{"formula": "monoclinic HfO2", "sg": "P21/c", "case": "Nb on Hf's site next to Sr on Hf's site, charge 0, spin 1/2, about C1 symmetry, nucleus: O with 1 O at 2.08 Å and 4 Hf at 2.19 to 2.46 Å, 2.08 Å from the atom with the most spin", "xc": "DFT-HSE06", "remark": "this charge is never the stable one", "smallest-magnitude principal value of the ¹⁷O hyperfine tensor [MHz]": -10.4, "¹⁷O principal hyperfine coupling constant (middle by magnitude) [MHz]": -11.5, "principal component of A(¹⁷O) with the largest absolute value [MHz]": -220, "core contribution to the ¹⁷O Fermi contact term [MHz]": 59.6}
{"formula": "α-Al2O3", "sg": "R-3c", "case": "Hf on Al's site next to a vacancy of O, charge -2, spin 1/2, about C1 symmetry, nucleus: O with 4 Al at 1.88 to 1.93 Å, 3.38 Å from the atom with the most spin", "xc": "DFT-HSE06", "smallest-magnitude principal value of the ¹⁷O hyperfine tensor [MHz]": -28.0, "¹⁷O principal hyperfine coupling constant (middle by magnitude) [MHz]": -28.1, "principal component of A(¹⁷O) with the largest absolute value [MHz]": -36.9, "core contribution to the ¹⁷O Fermi contact term [MHz]": 1.75}